First-principles data

monoclinic WO3 in P21/c, -0.8% biaxial strain in the (001) plane by PET-OMat-S (machine-learned potential) (remark: doubtful) -> energy relative to the unstrained cell 1.127 meV/atom, mean in-plane stress, positive in tension -1.037 GPa
In12CuAg2Au in Pmm2, No. 25, (100)-plane biaxial strain: +1.6%, cell clamped out of plane by DFT (PBEsol) (remark: doubtful) -> energy relative to the unstrained cell 3.780 meV/atom
Bi3Ba5 in P63/mcm, No. 193, uniaxial strain ε = +1% along [1-100] by DFT (PBEsol) -> energy relative to the unstrained cell 0.724 meV/atom, uniaxial stress, positive in tension 0.480 GPa
Sn4SeTe3 in P4/mmm, No. 123, -4.5% isotropic strain within the (001) plane by r2SCAN meta-GGA -> energy relative to the unstrained cell 61.74 meV/atom, mean in-plane stress, positive in tension -8.074 GPa